DFT results

alpha-WB(110) slab (I4_1/amd), 4.4 Å film by DFT (r2SCAN) -> surface energy per unit area 2.46 J m⁻²
SrMg2CO (P3m1), (11-20) surface, 5.6 Å film by DFT-PBEsol -> mean nearest-neighbour distance 2.173 Å, separation of the film's two opposite outermost atomic planes 4.249 Å, closest atom–atom distance 2.013 Å
Ge1 Sb4 Sn1 Te8 (Cm) by PET-MAD-S 1.6+D3(BJ) (machine-learned potential) -> bulk modulus B_0 32 GPa
Ba1 Ca1 Si4 (P2/m) by vdW-DF -> mean density of states in a window of roughly ±0.4 eV centred on E_F 0.207 states/eV per atom
Ag1 Al4(100) slab (C2/m), 12.3 Å film by DFT-PBEsol -> mean nearest-neighbour distance 2.812 Å, separation of the film's two opposite outermost atomic planes 11.63 Å, closest atom–atom distance 2.799 Å
InAlPSb (P3m1), (11-20) surface, 6.4 Å film by DFT-PBEsol -> calculated E_g (direct) 1.048 eV
Nb1 O4 Ti1 (I-4m2) by AM05 (remark: doubtful) -> mean density of states in a window of roughly ±0.4 eV centred on E_F 0.534 states/eV per atom
C2 Si2 Ti3 V1 (P3m1), neutral Ti-site vacancy (site 2 of 3), 32-atom cell by DFT-PBEsol -> mean density of states in a window of roughly ±0.4 eV centred on E_F 0.440 states/eV per atom
As1 Ga1 In1 Sb1(11-20) slab (R3m), 8.8 Å film by DFT-PBE -> mean nearest-neighbour distance 2.575 Å, separation of the film's two opposite outermost atomic planes 7.202 Å, closest atom–atom distance 2.455 Å
Al1 As3 In2(100) slab (I-4m2), 10.5 Å film by DFT-PBEsol -> CBM depth below vacuum 4.28 eV
Al1 Ga1 In2 N6 Sc2 (Pm) by DFT-PBE -> average volume per atom 11.3 Å3/atom
cubic Si3N4, neutral N-site vacancy, 28-atom cell by LAK (remark: doubtful: the moment doesn't fit the electron count, so bands are partly filled on this k-mesh) -> total spin moment m_s of the cell 0.500 μB, maximum site-projected spin moment 0.115 μB
Ge1 O4 Ti1(010) slab (Cmmm), 16.1 Å film by DFT-PBEsol -> mean nearest-neighbour distance 1.878 Å, separation of the film's two opposite outermost atomic planes 15.45 Å, closest atom–atom distance 1.804 Å
ZrS2, neutral S vacancy in a sheet, 36-atom cell by PW91 -> calculated largest gap near E_F 1.257 eV, calculated HOMO-LUMO energy gap ΔE_HL 0.000 eV
Al4 Ba1 (I4/mmm), Zn incorporated on the Al sublattice (5-fold site), 1 in 20 by DFT-PBEsol -> energy of substitution -0.17 eV
Mo3AlC2 (P63/mmc) by DFT (r2SCAN) -> ΔE_f -0.08 eV/atom
La2 O6 Sc1 Ti1 (I4/m) by DFT-PBE -> net magnetic moment μ 0.09 μB/atom
TiSiO4 (P2), neutral O vacancy (site 4 of 6), 36-atom cell by DFT-PBE -> average outward displacement of the defect's nearest neighbors -0.330 Å, maximum host-atom displacement Δr_max 0.369 Å
HfPtSe3Te (Pm), sheet, 2 layers by r²SCAN+D3(BJ) (remark: doubtful) -> IP 5.00 eV
CuPt-ordered InGaP2(11-20) slab, 6.1 Å film by PBE0@PBE -> IP 6.05 eV
Al2 C4 Mo3 Ta3 (P3m1) by MACE-MPA-0 (machine-learned potential) -> arithmetic mean of the Voigt and Reuss shear moduli 123.0 GPa, aggregate Young's modulus Y (VRH) 306.3 GPa, stiffness matrix element C11 432.7 GPa, stiffness matrix element C12 152.1 GPa, stiffness matrix element C13 128.4 GPa, stiffness matrix element C33 224.5 GPa
Ti2CoCuSb2 (R3m), (11-20) surface, 8.4 Å film by DFT-PBEsol -> calculated E_gap 0.00 eV
Cu1 In1 O4 Sn1 (Imma) by DFT-PBEsol -> mean density of states in a window of roughly ±0.4 eV centred on E_F 0.220 states/eV per atom, spin polarization near E_F -29.62 %, maximum site-projected spin moment 0.201 μB
gamma-MgH2 (Pbcn), neutral Li interstitial, 24-atom cell, H-rich by MACE-MPA-0+D3(BJ) (machine-learned potential) -> energy of formation 0.08 eV
Ca2GaSn (Amm2) by DFT-PBEsol -> a-axis length 4.316 Å, unit cell dimension b 4.538 Å, unit-cell parameter c 11.28 Å, density 4.038 g cm⁻³, mean nearest-neighbour distance 2.971 Å, closest atom–atom distance 2.753 Å
Ba2AgSb (Fm-3m), (110) surface, 11.6 Å film by DFT-PBEsol -> mean nearest-neighbour distance 3.436 Å, separation of the film's two opposite outermost atomic planes 8.656 Å, closest atom–atom distance 3.408 Å
Mo1 S1 Se1 (P-3m1), atomically thin sheet, 5 layers by vdW-DF-cx (remark: doubtful) -> CBM depth below vacuum 4.62 eV
LiNbO3-type LiTaO3(11-20) slab, 7.8 Å film by hybrid DFT (HSE06) -> CBM depth below vacuum 3.50 eV
Cd1 Hg1 S1 Se1(11-20) slab (R3m), 4.2 Å film by DFT (LDA) -> calculated E_gap 1.44 eV
Ga6Te3Se2S, sheet by DFT-PBEsol -> calculated E_gap 1.15 eV
Ge1 Si1 Ti2 (P-6m2), neutral Si-site vacancy, 36-atom cell by DFT-PBEsol -> average outward displacement of the defect's nearest neighbors -0.164 Å, maximum host-atom displacement Δr_max 0.207 Å
As1 B2 P1 (P-4m2), neutral B-site vacancy, 32-atom cell by DFT (LDA) (remark: doubtful: the moment doesn't fit the electron count, so bands are partly filled on this k-mesh) -> total spin moment m_s of the cell 1.482 μB, maximum site-projected spin moment 0.282 μB